Computed values

At the r2SCAN molecular dynamics level, the recoil ejection of AlF from the surface of fluorinated α-Al2O3(0001), with 15.3 bridging F per nm², then modified (O replaced by 2 F: 2.2 per nm²) (kick along the outward normal to the group AlF as a whole, which has 4 Al-F bonds to the surface and whose Al lies 1.34 Å below the highest atom, 1.37 nm² cell at 0 K, one trajectory after a recoil of 13.36 eV, the departing fragment being the kicked atoms with any ligands that hung on them, less any that have broken away) shows a sphere-integrated spin magnetization of the escaping fragment at 77.43 fs of 0.00 μB, a sphere-integrated spin magnetization of the escaping fragment at 97.37 fs of 0.04 μB and a sphere-integrated spin magnetization of the escaping fragment at 118.1 fs of 0.16 μB.
According to r2SCAN molecular dynamics, the recoil ejection of Hf from the surface of monoclinic HfO2(-111), starting from the bare surface, with 2 Cl put in place of O at 3.1 per nm² (kick along the outward normal to the Hf atom, which has 4 Hf-O and 2 Hf-Cl bonds to the surface and lies 2.33 Å below the highest atom, 1.31 nm² cell at 0 K, one trajectory after a recoil of 21.91 eV, the departing fragment being the kicked atoms with any ligands that hung on them, less any that have broken away) (remark: may be off, as the trajectory didn't conserve energy well) has a sphere-integrated spin magnetization of the escaping fragment at 10.52 fs of 0.00 μB, a sphere-integrated spin magnetization of the escaping fragment at 22.73 fs of 0.00 μB, a sphere-integrated spin magnetization of the escaping fragment at 36.5 fs of 0.00 μB, a sphere-integrated spin magnetization of the escaping fragment at 49.27 fs of 0.00 μB, a sphere-integrated spin magnetization of the escaping fragment at 67.8 fs of 0.00 μB and a sphere-integrated spin magnetization of the escaping fragment at 89.2 fs of 0.00 μB.